Simulation summary

With GFN1-xTB (tight binding), we obtain for Ge3Si5 (R3m) (+0.8% uniaxial strain along [0001]) a mean atomic volume of 22.9 Å³ per atom.

Calculations on V5Ru (Cmmm) (-1.5% biaxial strain in the (100) plane) with HISS+SOC yield a mean atomic volume of 12.7 Å³ per atom.

Calculations on KRb2CuO2 (I4/mmm) with SOGGA yield a mean atomic volume of 23.2 Å³ per atom.

With GGA-PBEsol, we obtain for TiMnSb (No. 129) a mean atomic volume of 16.7 Å³ per atom.

With PET-MAD-S 1.6 (machine-learned potential), we obtain for LaZn2GaGe (No. 44) a mean atomic volume of 19.4 Å³ per atom.

With GFN1-xTB (tight binding), we obtain for SnSi2 (No. 74) a mean atomic volume of 24.7 Å³ per atom.

With HISS, we obtain for LaTaNbIr2 (F222) a mean atomic volume of 21.0 Å³ per atom.

With TPSS, we obtain for TaS (P63/mmc) a mean atomic volume of 15.4 Å³ per atom.